Simulation summary

Cd2HgSeS2 in Cmc21, #36 by AMSET without the carriers' screening of phonons (r2SCAN's bands fitted to HSE06's, with spin-orbit coupling) -> share of polar phonons in the pure crystal's scattering of holes at 600 K 94 %, ratio of the best axis's peak power factor with holes at 600 K by AMSET to the worst axis's at that doping 1.5, peak power factor with holes at 600 K by AMSET along the best axis 10.1 μW/(cm K²), conductivity with 10¹⁹ holes per cm³ at 600 K by AMSET 8 S/cm, mobility with 10¹⁹ holes per cm³ at 600 K by AMSET 5 cm²/(V s)